Simulation summary

| compound | space group | case | method | max. principal RI (λ = 1550 nm) |
|---|---|---|---|---|
| cubic BeB2 | F-43m | - | r2SCAN with the gap of HSE06, with independent particles | 3.60 |
| CdI2-type SnSe2 | - | - | r2SCAN+rVV10 with the gap of HSE06, with independent particles | 3.14 |
| Ga3W2Mo2Se11 | C2 | gap: HSE06, wavelength: 1550, height: 310 | r2SCAN+rVV10 with the gap of HSE06, with independent particles | 3.39 |
| tetragonal Ag2ZnSiTe4 | I-4 | - | r2SCAN with the gap of HSE06, with independent particles | 3.00 |
| trigonal W4B4Se11S | P-3m1 | - | r2SCAN+rVV10 with the gap of HSE06, with independent particles | 3.40 |
| cubic TaNS | P2_13 | - | r2SCAN with the gap of HSE06, with independent particles | 3.20 |
| trigonal WAsS2 | P3 | - | r2SCAN+rVV10 with the gap of HSE06, with independent particles | 3.46 |
| 2H-MoTe2 | P6_3/mmc | gap: HSE06, wavelength: 1550, height: 310 | r2SCAN+D4 with the gap of HSE06, with independent particles | 4.28 |